Se₄SnTa (space group No. 10), two-dimensional structure, 1-layer-thick film
functional: PBE+D3(BJ)
electron work function: 5.30 eV